Simulation summary

crystal	symmetry	method	result
lithium actinium rhenium nitride (Li<sub>2</sub>AcReN<sub>4</sub>)	Pmn2<sub>1</sub>	r2SCAN meta-GGA	nearest neighbours (Re–N) 1.81 Å; nearest neighbours (Li–N) 2.02 Å; nearest neighbours (Ac–N) 2.56 Å
Ni<sub>2</sub>VTeSe<sub>2</sub>	P2<sub>1</sub>/m	r2SCAN+rVV10	volume 20.1 Å³/atom
yttrium bismuth tantalum oxide (YBi<sub>2</sub>TaO<sub>8</sub>)	Cmmm	r2SCAN meta-GGA	permittivity at 633 nm (ε1) 5.1; permittivity at 633 nm (ε2) 0.16
Cr2Ru5Ir	Amm2	r2SCAN meta-GGA	sizes of spin moments (with spin-orbit coupling, Cr) 2.41 μB; sizes of spin moments (with spin-orbit coupling, Ru) 0.62 μB; sizes of spin moments (with spin-orbit coupling, Ir) 0.31 μB; net spin moment (with spin-orbit coupling) 1.68 μB per formula unit
actinium magnesium manganese sulfide (Ac<sub>2</sub>MgMnS<sub>6</sub>)	P2<sub>1</sub>/c	r2SCAN meta-GGA	energy above hull 52 meV/atom; cohesive energy 4.78 eV/atom; density 5.43 g/cm³; formation energy with spin-orbit coupling -1.809 eV/atom
bismuth copper fluoride (BiCuF<sub>6</sub>)	R-3	r2SCAN shifted to the HSE06 gap	refractive index at 589 nm (across c) 2.48; refractive index at 589 nm (along c) 2.60
iridium vanadium iodide (IrVI<sub>6</sub>)	P-31m	r2SCAN+U+rVV10 shifted to the HSE06 gap	refractive index at long wavelengths 2.51; electronic permittivity 6.30; refractive index at 589 nm 2.61; birefringence at long wavelengths 0.245; birefringence at 589 nm 0.157; onset of direct absorption at 1 per μm 1.84 eV
rubidium lithium scandium bromide (RbLiScBr<sub>5</sub>)	C2/c	r2SCAN+rVV10	electrons per atom (filled shells, Rb 4p) 6.0; band centre from the valence band top (filled shells, Rb 4p) -8.88 eV; electrons per atom (filled shells, Sc 3d) 1.5; electrons per atom (filled shells, Br 4p) 5.6; band centre from the valence band top (filled shells, Br 4p) -1.22 eV
francium thallium iodide (FrTlI<sub>2</sub>)	R-3m	r2SCAN+rVV10 shifted to the HSE06 gap	onset of direct absorption at 1 per μm 4.06 eV; theoretical onset above band gap 0.41 eV; onset of direct absorption at 10 per μm 4.43 eV; direct absorption at 589 nm 0.00 per μm; efficiency of an ideal solar cell 0.5 μm thick by direct absorption 0.0 %
titanium indium antimonide (Ti<sub>4</sub>InSb)	C2/m	r2SCAN meta-GGA	states at the Fermi level 0.82 per eV per atom
PdThTe2	P3m1	r2SCAN+rVV10	energy above hull 45 meV/atom; cohesive energy 5.04 eV/atom; density 7.63 g/cm³; formation energy with spin-orbit coupling -1.082 eV/atom
TiV<sub>2</sub>Fe<sub>3</sub> intermetallic	P4/mmm	r2SCAN meta-GGA	elastic constant (C11) 235 GPa; elastic constant (C12) 55.8 GPa; elastic constant (C13) 58.7 GPa; elastic constant (C33) 228 GPa; elastic constant (C44) 86.5 GPa; elastic constant (C66) 84.6 GPa
palladium bismuth arsenide (Pd<sub>3</sub>Bi<sub>2</sub>As<sub>2</sub>)	P2<sub>1</sub>/c	r2SCAN meta-GGA	electrons per atom (filled shells, Pd 4d) 9.2; band centre from the Fermi level (filled shells, Pd 4d) -3.67 eV; electrons per atom (filled shells, Bi 6s) 1.9; band centre from the Fermi level (filled shells, Bi 6s) -11.00 eV; electrons per atom (filled shells, Bi 6p) 3.0; band centre from the Fermi level (filled shells, Bi 6p) -3.18 eV
Ag2PbCl4	C2/m	r2SCAN+rVV10 shifted to the HSE06 gap	refractive index at long wavelengths 1.99; electronic permittivity 3.98; refractive index at 589 nm 2.05; birefringence at long wavelengths 0.074; birefringence at 589 nm 0.083; Abbe number 22
Ca<sub>2</sub>Ni<sub>4</sub>Ge<sub>3</sub>P	P-4m2	r2SCAN meta-GGA	field gradient Vzz (Ca) -0.64 ×10²¹ V/m²; field gradient's asymmetry (Ca) 0.77; quadrupole coupling size (Ca) 0.631 MHz; highest NQR line (Ca) 0.127 MHz; field gradient Vzz (P) -4.97 ×10²¹ V/m²; field gradient's asymmetry (P) 0.00
cadmium antimonide (CdSb<sub>2</sub>)	Pna2<sub>1</sub>	r2SCAN+rVV10	nearest neighbours (Sb–Sb) 2.79 Å; nearest neighbours (Cd–Sb) 2.80 Å
SrAgAl<sub>3</sub> intermetallic	I4mm	r2SCAN meta-GGA	absorption of a small sphere in water (400 to 700 nm) 14 μm²/μm³; absorption of a small sphere in water (700 to 1350 nm) 6.8 μm²/μm³
Sr<sub>2</sub>Zn<sub>3</sub>In<sub>5</sub> intermetallic	P-4m2	r2SCAN meta-GGA	volume 25.1 Å³/atom
gold tin germanide (Au<sub>4</sub>SnGe<sub>2</sub>)	C2/m	r2SCAN meta-GGA	field gradient Vzz (Sn) -2.37 ×10²¹ V/m²; field gradient's asymmetry (Sn) 0.56
double perovskite Nd<sub>2</sub>NiMnO<sub>6</sub>	-	r2SCAN+U shifted to the HSE06 gap	refractive index at 589 nm (at 24° from c) 2.46; refractive index at 589 nm (along b) 2.49; refractive index at 589 nm (at 11° from a) 2.50
Y<sub>3</sub>Ir<sub>7</sub>Zn<sub>2</sub> intermetallic	R-3m	r2SCAN meta-GGA	shear modulus 77.7 GPa; Young's modulus 207 GPa; Poisson ratio 0.33; density 14 g/cm³; hydrostatic bulk modulus 201 GPa; universal anisotropy index 0.54
Ho<sub>2</sub>Ge<sub>2</sub>O<sub>7</sub> pyrogermanate	-	r2SCAN meta-GGA	electron effective mass 0.45 m_e
potassium mercury fluoride (KHg<sub>2</sub>F<sub>6</sub>)	C2/m	r2SCAN+rVV10	mean Bader basin volume (K) 19.6 Å³; mean Bader basin volume (Hg) 18.1 Å³; mean Bader basin volume (F) 16.3 Å³
Ni<sub>5</sub>CuZn<sub>6</sub> intermetallic	Cmmm	r2SCAN meta-GGA	absorption of a small sphere in water (400 to 700 nm) 26 μm²/μm³; absorption of a small sphere in water (700 to 1350 nm) 5.4 μm²/μm³
C<sub>32</sub>H<sub>36</sub>FeN<sub>4</sub>	P-1	r2SCAN+rVV10	elastic constant (C45) 0.6 GPa; elastic constant (C46) -0.9 GPa; elastic constant (C56) -3.3 GPa
tetragonal Ruddlesden-Popper Sr<sub>3</sub>Hf<sub>2</sub>O<sub>7</sub>	-	r2SCAN meta-GGA	elastic constant (C11) 311 GPa; elastic constant (C12) 59.7 GPa; elastic constant (C13) 75.5 GPa; elastic constant (C33) 273 GPa; elastic constant (C44) 71.3 GPa; elastic constant (C66) 72.8 GPa
Nb<sub>4</sub>MoFe intermetallic	P4/mmm	r2SCAN meta-GGA	field gradient Vzz (Fe) -3.14 ×10²¹ V/m²; field gradient's asymmetry (Fe) 0.00
Ba<sub>2</sub>Tb<sub>2</sub>Cu<sub>2</sub>Ti<sub>2</sub>O<sub>11</sub>	P4/mmm	r2SCAN meta-GGA	shear modulus 83.0 GPa; Young's modulus 209 GPa; Poisson ratio 0.26; density 6.99 g/cm³; hydrostatic bulk modulus 138 GPa; universal anisotropy index 0.47
LaYCu<sub>2</sub>Ga<sub>2</sub> intermetallic	P-3m1	r2SCAN meta-GGA	mean Bader charge (La) 1.51 e; mean Bader charge (Y) 1.66 e; mean Bader charge (Cu) -0.78 e; mean Bader charge (Ga) -0.80 e
La2Pt2Cu	C2/m	r2SCAN meta-GGA	permittivity at 633 nm (ε1) -0.10; permittivity at 633 nm (ε2) 14
barylite (BaBe<sub>2</sub>Si<sub>2</sub>O<sub>7</sub>)	Pnma	r2SCAN meta-GGA	electron effective mass 0.46 m_e
Sc<sub>11</sub>Fe<sub>4</sub>In<sub>9</sub> intermetallic	Cmmm	r2SCAN meta-GGA	nearest neighbours (Sc–Fe) 2.67 Å; nearest neighbours (Fe–In) 2.81 Å; nearest neighbours (Sc–In) 2.96 Å